{"formula": "InPdEu", "sg": "Pnma", "xc": "r²SCAN", "highest spin moment in any atom-centred sphere [Bohr magnetons]": 6.79, "stabilization energy of the best altermagnetic state over the best competing magnetic state [meV per magnetic atom]": -2.6}
{"formula": "Sr2TaVO6", "sg": "P21/c", "xc": "r2SCAN+U", "highest spin moment in any atom-centred sphere [Bohr magnetons]": 1.48, "stabilization energy of the best altermagnetic state over the best competing magnetic state [meV per magnetic atom]": -23}
{"formula": "Co2Sc5Ge", "sg": "I4/mcm", "xc": "r²SCAN", "highest spin moment in any atom-centred sphere [Bohr magnetons]": 0.99, "stabilization energy of the best altermagnetic state over the best competing magnetic state [meV per magnetic atom]": -22}
{"formula": "RbKCoBr4", "sg": "P21/m", "xc": "r2SCAN+U+rVV10", "highest spin moment in any atom-centred sphere [Bohr magnetons]": 2.59}
{"formula": "VZn2O4", "sg": "Imma", "xc": "r2SCAN+U", "highest spin moment in any atom-centred sphere [Bohr magnetons]": 0.80, "stabilization energy of the best altermagnetic state over the best competing magnetic state [meV per magnetic atom]": -0.7}
{"formula": "NaF2", "sg": "Immm", "xc": "r²SCAN", "highest spin moment in any atom-centred sphere [Bohr magnetons]": 0.43}
{"formula": "CrAlCa2O5", "sg": "Ima2", "xc": "r2SCAN+U", "highest spin moment in any atom-centred sphere [Bohr magnetons]": 2.35, "mean spin splitting ⟨ΔEs⟩ of the filled bands (topmost 1 eV) [eV]": 0.003, "average spin splitting in the lowest 1 eV of unoccupied states [eV]": 0.026, "stabilization energy of the best altermagnetic state over the best competing magnetic state [meV per magnetic atom]": 0.3}
{"formula": "Nb2Mn3Ir", "sg": "C2/m", "xc": "r²SCAN", "highest spin moment in any atom-centred sphere [Bohr magnetons]": 3.07}
{"formula": "CrCuF5", "sg": "C2/c", "xc": "r2SCAN+U", "highest spin moment in any atom-centred sphere [Bohr magnetons]": 2.40, "stabilization energy of the best altermagnetic state over the best competing magnetic state [meV per magnetic atom]": -6.6}
{"formula": "MnRhPtCu", "sg": "Pmmm", "xc": "r²SCAN", "highest spin moment in any atom-centred sphere [Bohr magnetons]": 3.87}
{"formula": "GaCo3Zr2", "sg": "P63/mmc", "xc": "r²SCAN", "highest spin moment in any atom-centred sphere [Bohr magnetons]": 1.57}
{"formula": "Al8Ir2Fe", "sg": "Immm", "xc": "r²SCAN", "highest spin moment in any atom-centred sphere [Bohr magnetons]": 1.88}
{"formula": "MoVLiO4Cl", "sg": "P21/m", "xc": "r2SCAN+U", "highest spin moment in any atom-centred sphere [Bohr magnetons]": 2.05}
{"formula": "Al4IrEuSi2", "sg": "P4/mmm", "xc": "r²SCAN", "highest spin moment in any atom-centred sphere [Bohr magnetons]": 6.78}
{"formula": "MnCl2F", "sg": "C2/m", "xc": "r2SCAN+U", "highest spin moment in any atom-centred sphere [Bohr magnetons]": 3.47}
{"formula": "SrCoZr2N4", "sg": "Cmcm", "xc": "r²SCAN", "highest spin moment in any atom-centred sphere [Bohr magnetons]": 1.86}
{"formula": "Cu2Ba3O4Cl2", "sg": "Pmma", "xc": "r2SCAN+U", "highest spin moment in any atom-centred sphere [Bohr magnetons]": 0.60, "stabilization energy of the best altermagnetic state over the best competing magnetic state [meV per magnetic atom]": -8.7}
{"formula": "TcLiKCl6", "sg": "P-31c", "xc": "r2SCAN+rVV10", "highest spin moment in any atom-centred sphere [Bohr magnetons]": 2.07}
{"formula": "TiSc2Rb3Te6", "sg": "C2/m", "xc": "r2SCAN+rVV10", "highest spin moment in any atom-centred sphere [Bohr magnetons]": 0.91}
{"formula": "Co8LaP5", "sg": "Pmmn", "xc": "r²SCAN", "highest spin moment in any atom-centred sphere [Bohr magnetons]": 1.34, "stabilization energy of the best altermagnetic state over the best competing magnetic state [meV per magnetic atom]": -7.7}
{"formula": "IrRbF5", "sg": "C2/c", "xc": "r²SCAN", "highest spin moment in any atom-centred sphere [Bohr magnetons]": 0.50, "stabilization energy of the best altermagnetic state over the best competing magnetic state [meV per magnetic atom]": -0.6}
{"formula": "TaMnCu6Te8", "sg": "P-4m2", "xc": "r2SCAN+rVV10", "highest spin moment in any atom-centred sphere [Bohr magnetons]": 3.59}
{"formula": "IrPtSrO6", "sg": "P312", "xc": "r²SCAN", "highest spin moment in any atom-centred sphere [Bohr magnetons]": 1.01}
{"formula": "Ruddlesden-Popper Cr2Sr3O7", "xc": "r2SCAN+U", "highest spin moment in any atom-centred sphere [Bohr magnetons]": 1.65}